{"compound": "cubic Ba4GeP4", "space_group": "P-43n, cubic", "method": "r2SCAN+rVV10", "occupation n_5p per Ba atom": 6.0, "occupied Ba 5p band centre relative to the VBM [eV]": -12.94, "occupation n_4s per Ge atom": 1.3, "occupied Ge 4s band centre relative to the VBM [eV]": -9.31, "occupation n_4p per Ge atom": 2.6, "occupation n_3p per P atom": 4.6}
{"compound": "orthorhombic Pd3SnO6", "space_group": "Cmmm, orthorhombic", "method": "r²SCAN", "calculated band gap including spin-orbit coupling [eV]": 0.00}
{"compound": "Au4Zn3", "space_group": "I4/mmm", "method": "r²SCAN", "intraband plasma frequency [eV]": 7.56, "root-mean-square Fermi velocity [×10⁵ m/s]": 11.5, "ρ0λ product [×10⁻¹⁶ Ω m²]": 10.3, "lowest plasma frequency ωp [eV]": 6.93, "plasma frequency along the direction where it is highest [eV]": 7.85, "ρ0λ along the best axis [×10⁻¹⁶ Ω m²]": 9.66}
{"compound": "Mg2Au6Sn", "space_group": "C2/m", "method": "r²SCAN", "occupation n_5d per Au atom": 9.8, "Au 5d-band center vs. EF (occupied states) [eV]": -4.79, "occupation n_5s per Sn atom": 1.7, "Sn 5s-band center vs. EF (occupied states) [eV]": -7.67, "occupation n_5p per Sn atom": 3.3, "Sn 5p-band center vs. EF (occupied states) [eV]": -3.97}